the reaction Ru(EtCp)(dmpd)* + O* → Ru(cyclo[C(CH2CH3)CCHCHCH])(dmpd)* + OH* on Ru(10-15), dmpd: 2,4-dimethylpentadienyl by harmonic transition-state theory on optB88-vdW//rev-vdW-DF2 (remark: the same calculation in rev-vdW-DF2 missed its lab check on barriers; the barrier may be far too high, as the path may not begin at the reactant's lowest pose) → log10 k_fwd (s⁻¹ per site, unit coverages) at 200 °C -3.8, log10 k_fwd (s⁻¹ per site, unit coverages) at 300 °C -0.9, log10 k_fwd (s⁻¹ per site, unit coverages) at 400 °C 1.1, 300 °C reverse rate constant per site at unit coverages, log10(k/s⁻¹) -9.7
H–Si(111) (one Si–H bond per top-layer atom), C atom (in C5H9O2; bonded to H, O and 2 C) of reacted acetylacetone (enol) (turned into C5H9O2 (with H from the slab, on Si)), coverage 0.87 × 10¹⁴ cm⁻² by r2SCAN+rVV10 (remark: other products may be lower) → bond distance R(C–H) 1.10 Å, bond distance R(C–O) 1.46 Å, minimum bond distance r_min(C–C) 1.50 Å, C-C bond length (max) 1.52 Å, height above the topmost non-hydrogen atom of the adsorbate-free surface 2.5 Å
AlCu (space group C2/m), 0.2 at.% Cu-rich, unit cell with β = 125° by r2SCAN + transition-state theory with r2SCAN vibrations (remark: this method missed its lab check on diffusion in compounds; leaves out a mechanism that could be faster; a lower path may exist) → local Arrhenius slope −k_B ∂ln D/∂(1/T) at 300 °C for net-transport, non-tracer D of Al along c 1.78 eV, base-10 logarithm of the net-transport diffusion coefficient of aluminum along [001], as distinct from its tracer value, in cm²/s at 100 °C -26.1, base-10 logarithm of the net-transport diffusion coefficient of aluminum along [001], as distinct from its tracer value, in cm²/s at 300 °C -17.7, base-10 logarithm of the net-transport diffusion coefficient of aluminum along [001], as distinct from its tracer value, in cm²/s at 400 °C -15.4, D_0,c(Al), net-transport diffusivity, not tracer 0.008 cm²/s, activation volume ΔV* of the net-transport diffusion coefficient of Al along c (not the tracer coefficient) 0.90 atomic volumes
hexagonal La2O3 (space group P-3m1), interstitial Ru by G0W0@r2SCAN + r2SCAN relaxation energies (remark: a lower state may be missing; less sure for a partly filled d or f shell; r2SCAN misplaces the host's 4f levels; an unsure finite-size correction; a charge may not be stable; the host's gap may be too narrow; not converged with the cell's size; not checked against measurements) → trap level E_t − E_v (4+/3+) 1.20 eV
Cu2HfIn (space group Fm-3m), relaxed using the r2SCAN functional by LAK + Boltzmann transport with a constant mean free path (remark: the same calculation in r2SCAN missed its lab check) → 1/(e·abs(mean R_H)) at 295 K 2.50 ×10²² cm⁻³, Hall mobility per nanometre of carrier mean free path (T = 295 K) 1.98 cm²/Vs
cyclo[C(CH2CH3)(SiH2)CHCHCHCH] adsorbed on Si-terminated NiSi2(111) by optB88-vdW//rev-vdW-DF2 (remark: the same calculation in rev-vdW-DF2 missed its lab check) → formation energy E_f with respect to gaseous CH4, SiH4 and H2 5.82 eV
amorphous-phase In2O3, O atom (neighbours In at 2.11 Å (which has 5 O), In at 2.26 Å (5 O), In at 2.26 Å (5 O), In at 2.62 Å (6 O); 2.75 Å from the defect) at an O vacancy (charge 0; the missing O was bonded to 3 In; nearest metals In at 1.5 Å, In at 2.0 Å, In at 2.3 Å, In at 3.4 Å and In at 3.6 Å) by r2SCAN ΔSCF (remark: not checked against measurements; a learned potential made the glass; it may ionize in a larger cell) → O 1s core-level shift (CLS) from the mean O binding energy in the pristine film -0.04 eV
oxygen adatom on aluminum (111) by r2SCAN+rVV10 (remark: this method missed its lab check on barriers) → lowest hopping diffusion barrier 0.890 eV